First-principles data

| compound | case | functional | result |
|---|---|---|---|
| gaseous Fe(OAc)3 | - | ωB97M(2)//PBE0-D3(BJ) | energy of the quartet relative to the sextet 57.3 kJ/mol; energy of the doublet relative to the sextet 9.1 kJ/mol |
| gaseous Fe(dmamp)3 | dmamp: 1-dimethylamino-2-methyl-2-propoxo | ωB97M(2)//PBE0-D3(BJ) | energy of the quartet relative to the sextet 28.8 kJ/mol |
| gaseous Fe(dmap)3 | dmap: 1-dimethylamino-2-propoxo | r2SCAN-D4//PBE0-D3(BJ) | energy of the quartet relative to the sextet 50.2 kJ/mol |
| gaseous Fe(dmae)3 | dmae: 2-dimethylaminoethoxo | ωB97M-V//PBE0-D3(BJ) | energy of the quartet relative to the sextet 47.9 kJ/mol |
| gaseous ReCl2 | - | r2SCAN-D4//PBE0-D3(BJ) | energy of the quartet relative to the sextet 70.8 kJ/mol |
| gaseous Fe(mmp)3 | mmp: 1-methoxy-2-methyl-2-propoxo | PBE0-D3(BJ) | energy of the quartet relative to the sextet 56.4 kJ/mol |